HSE06 (partly with r²SCAN force constants) + T-matrix and Boltzmann transport run on 3C-silicon carbide, substitutional nickel impurity at the carbon site (NiC), neutral defects, 1 × 10²⁰ cm⁻³, 300 K, RTA (remark: the same calculation in r2SCAN missed its lab check; may not be converged in the phonon mesh; from a small supercell, whose images affect the defect strongly) finished: phonon frequency (below which 50% of the heat is carried) = 1.9 THz, phonon mean free path (below which 50% of the heat is carried) = 970 nm